Calculated properties

Q: What does r²SCAN give for LaAgIn3 (space group C2/m)?
A: The average Bader charge of La is 1.38 e, the average Bader charge of Ag is -0.58 e and the average Bader charge of In is -0.27 e.

Q: What does r²SCAN give for BaW2P2 (space group I4/mmm)?
A: The average Bader charge of Ba is 1.32 e, the average Bader charge of W is 0.60 e and the average Bader charge of P is -1.26 e.

Task: estimate the r2SCAN+rVV10 result for C13H10Ag3As2NO5 (space group P-1).
Answer: average Bader charge of Ag 0.63 e, average Bader charge of C -0.02 e, average Bader charge of As 2.46 e, average Bader charge of O -1.18 e, average Bader charge of N -1.42 e and average Bader charge of H 0.07 e

Task: estimate the r2SCAN+rVV10 result for AuGaTe3 (space group P-1).
Answer: average Bader charge of Au -0.22 e, average Bader charge of Ga 0.66 e and average Bader charge of Te -0.15 e

Task: estimate the r²SCAN result for Mg2IrAg2 (space group I4/mmm).
Answer: average Bader charge of Mg 1.60 e, average Bader charge of Ir -2.14 e and average Bader charge of Ag -0.53 e

Q: What does r²SCAN give for V5WAl2 (space group P-4m2)?
A: The average Bader charge of V is 0.32 e, the average Bader charge of W is -2.20 e and the average Bader charge of Al is 0.29 e.

Task: estimate the r2SCAN+rVV10 result for NaAcSe2 (space group R-3m).
Answer: average Bader charge of Na 0.86 e, average Bader charge of Ac 1.99 e and average Bader charge of Se -1.43 e

Q: What does r2SCAN+rVV10 give for Ba3Ta2S7 (space group I4/mmm)?
A: The average Bader charge of Ba is 1.51 e, the average Bader charge of Ta is 2.04 e and the average Bader charge of S is -1.23 e.

Q: What does r²SCAN give for Nb3CrB7 (space group Cmcm)?
A: The average Bader charge of Nb is 1.40 e, the average Bader charge of Cr is 0.85 e and the average Bader charge of B is -0.72 e.

Task: estimate the r²SCAN result for Ti2NbPd (space group P4/mmm).
Answer: average Bader charge of Ti 1.07 e, average Bader charge of Nb -0.46 e and average Bader charge of Pd -1.68 e

Q: What does r2SCAN+rVV10 give for In4SnSe4 (space group Pa-3)?
A: The average Bader charge of In is 0.84 e, the average Bader charge of Sn is -0.08 e and the average Bader charge of Se is -0.82 e.

Q: What does r2SCAN+rVV10 give for TlCaIn2Br5 (space group Cmc21)?
A: The average Bader charge of Tl is 0.66 e, the average Bader charge of Ca is 1.55 e, the average Bader charge of In is 0.72 e and the average Bader charge of Br is -0.73 e.

Q: What does r2SCAN+rVV10 give for C17H19MnO2 (space group P-1)?
A: The average Bader charge of Mn is 1.05 e, the average Bader charge of H is 0.02 e, the average Bader charge of C is 0.06 e and the average Bader charge of O is -1.23 e.

Q: What does r2SCAN+rVV10 give for C14H14CdO8 (space group P-1)?
A: The average Bader charge of Cd is 1.42 e, the average Bader charge of H is 0.23 e, the average Bader charge of C is 0.37 e and the average Bader charge of O is -1.23 e.

Q: What does r²SCAN give for WCo2Rh (space group Amm2)?
A: The average Bader charge of W is 0.84 e, the average Bader charge of Co is -0.10 e and the average Bader charge of Rh is -0.65 e.

Task: estimate the r²SCAN result for NiPd6Zn5 (space group Cmmm).
Answer: average Bader charge of Ni 0.21 e, average Bader charge of Pd -0.44 e and average Bader charge of Zn 0.48 e